When a sheet of HfSnS₄ (at the lattice parameters of TiSnS₄) is calculated with DFT (LDA), the computed electronic band gap is 0.00 eV.
When a sheet of SnTe₂ is calculated with HSEsol, the computed electronic band gap is 0.24 eV.
We ran DFT-PBE on ordered Sn₀.₂Ge₀.₈S₀.₂Te₀.₈ (R3m) and found that its computed electronic band gap is 0.57 eV.
When ZrWTi₂C₄ (R3̄m) (biaxially strained by +3% in the (0001) plane) is calculated with revPBE, the computed electronic band gap is 0.00 eV.